| crystal | symmetry | case | method | remark | result |
|---|---|---|---|---|---|
| Ag6Ge2O7 | P21, monoclinic | -1% [001] uniaxial strain | HSE | - | calculated energy band gap 1.23 eV |
| MgZnSe2 | P-6m2 | - | r²SCAN | without LO-TO splitting | top zone-centre optical mode 329 1/cm |
| Sr2Mg5Si3 | P4mm, tetragonal | - | BEEF-vdW | - | power reflection coefficient at 589 nm 54.48 %; 589 nm refractive index 3.834; extinction coefficient at 589 nm 3.213; 193 nm refractive index 0.526; extinction coefficient at 193 nm 1.733 |
| TaRuAl | Amm2 | - | GGA-PBEsol | - | mean atomic volume 15.2 Å³/atom |